formula, symmetry, case, functional, "near-Fermi-level density of states (DOS, window half-width ≈ 0.2 eV) [states/eV per atom]"
ordered Zr0.5Ti0.5Se2, P2/m, +0.75% biaxial strain in the (100) plane, GGA-PBEsol, 0.157